First-principles data

hcp Ag, substitutional nickel impurity (Ni_Ag), 1 in 36; r2SCAN-L; density of states within about 0.4 eV of the Fermi level 0.335 states/eV per atom
tetragonal Sn₃Te (P4/mmm, no. 123); WC; density of states within about 0.4 eV of the Fermi level 0.445 states/eV per atom
PtNi8 (I4/mmm), (100) surface, 15.0 Å film; PBEsol; theoretical band gap 0.00 eV
monoclinic LaYFe₂CGe₂ (Cm, no. 8), neutral hydrogen in an interstitial position (Hᵢ), 28-atom cell; HSE06; density of states within about 0.4 eV of the Fermi level 0.339 states/eV per atom
orthorhombic Ca₂CdSb₂ (Pnma, no. 62), (100) facet, 10.7 Å film; r²SCAN; theoretical smallest direct gap 1.093 eV
HfAu2Al (P63/mmc), (10-10) surface, 7.6 Å film; HSE06; theoretical band gap 0.00 eV
rhombohedral Hf₂CSn (R3m, no. 160); r2SCAN-L; density of states within about 0.2 eV of the Fermi level 0.345 states/eV per atom; mean Fermi velocity 6.449 10⁵ m/s
tetragonal YRuIn₅ (P4/mmm, no. 123); r²SCAN; lattice constant a 4.616 Å; lattice constant c 7.528 Å